Task: estimate the PET-OMat-S+D3(BJ) (machine-learned potential) result for In2TeSe (space group P3m1).
Answer: cell volume per atom 32.2 Å³/atom

Q: What does LDA give for YCo3 (space group R-3m) (remark: doubtful: it includes the strain energy of another functional's geometry)?
A: The E_f is -0.13 eV atom⁻¹.

Task: estimate the MS-B86bl result for AuCuIn2Bi4 (space group P3m1).
Answer: density of states N(E) averaged over approximately EF ± 0.2 eV 0.481 states/eV per atom

Task: estimate the PET-OMat-S (machine-learned potential) result for CeRu2As2 (space group I4/mmm) (-1% biaxial strain in the (001) plane).
Answer: cell volume per atom 18.2 Å³/atom